Calculations on a single Ir adatom at an A step (with a square microfacet) of Cu(111) with transition-state theory on RPBE with r2SCAN+rVV10's prefactor (remark: the same calculation in r2SCAN+rVV10 missed its lab check on barriers; the adatom is metastable, as it's lower once it enters or rearranges the surface; the prefactor is assumed, and may be tenfold off; only a scale, as the barrier is under 3 kT) yield an exchange-mediated step-descent rate per path, 25 °C of 5.9e+11 s⁻¹, an exchange-mediated step-descent rate per path, 100 °C of 7.6e+11 s⁻¹, an exchange-mediated step-descent rate per path, 250 °C of 1e+12 s⁻¹ and an exchange-mediated step-descent rate per path, 400 °C of 1.2e+12 s⁻¹.